First-principles data

## 2H-SiC, Ir_Si center, doped with 4.17% iridium
r²SCAN+D3(BJ)-ATM results
net spin magnetic moment per cell: 1 μB
largest atomic spin magnetic moment: 0.272 μB

## PoSbBr in #156, freestanding sheet, 2L
r²SCAN+D3(BJ) results
remark: doubtful
CBM depth below vacuum: 6.25 eV

## Al₃Cu₂NiZr₃ in #157, Cuᵢ⁰ center, 27-atom host supercell
LDA results
average DOS within approximately ±0.4 eV of the Fermi level: 0.583 states/eV per atom

## MoGaO4 in I41md, neutral H interstitial, 36-atom cell
HSE06 results
computed HOMO-LUMO gap: 0.993 eV
net spin magnetic moment per cell: 7 μB
largest atomic spin magnetic moment: 1.121 μB

## AlZn₃Ag₃ in #176, Al_Zn⁰ center, 28-atom host supercell
LDA results
average DOS within approximately ±0.4 eV of the Fermi level: 0.244 states/eV per atom

## Ni₃MnMg₂ in #194, (101̄0)-oriented surface, slab thickness = 4.2 Å
PBEsol results
surface formation energy: 1.75 J/m²

## V₃P in #82, (110)-oriented surface, slab thickness = 13.1 Å
HSE12s results
average DOS within approximately ±0.2 eV of the Fermi level: 0.477 states/eV per atom

## Ga₆P₃AsSb₂ in #156, Ge_Sb center (site 2 of 2), sublattice concentration 1/6
LDA results
remark: doubtful: it includes the strain energy of another functional's geometry
substitution energy: 0.10 eV